Computed values

Crystal & System & Functional & Remark & Result \\
\hline
N₂H₄ on clean RuAl(110) & intact molecule, surface coverage 1.00 nm^-2 & r2SCAN+rVV10 & - & min. d(N–Ru), adsorbate N to surface Ru 2.21 Å; largest change in nitrogen-nitrogen bond length on adsorption 0.045 Å; largest N-H bond length change, adsorbed minus free molecule 0.006 Å \\
NH3 adsorbed on Ru(0001) precovered with 1.9 acac per nm² & 1.59 nm² cell, acac: acetylacetonate & rev-vdW-DF2 & - & minimum bond length from adsorbed-species nitrogen to surface ruthenium 2.15 Å; N-H bond length of the adsorbed species 1.03 Å \\
benzotriazole adsorbed on bare RuO2(110) & coverage 0.85 per nm², intact & r2SCAN+rVV10 & the slab's magnetism is unchecked; the slab's magnetism is probably much exaggerated; at best metastable, as a reacted form is lower in r2SCAN+rVV10 & min. d(N–Ru), adsorbate N to surface Ru 2.11 Å; largest change in nitrogen-nitrogen bond length on adsorption 0.036 Å; largest C-N bond length change, adsorbed minus free molecule -0.013 Å \\
SiCl₂N(CH₃)₂ adsorbed on CsCl-type RuSi(110) with Ru/Si termination & - & rev-vdW-DF2 & - & minimum bond length from adsorbed-species nitrogen to surface ruthenium 2.32 Å; minimum bond length from adsorbed-species silicon to surface ruthenium 2.36 Å; C-N bond length of the adsorbed species 1.49 Å; N-Si bond length of the adsorbed species 1.87 Å; Si-Cl bond length of the adsorbed species 2.11 Å \\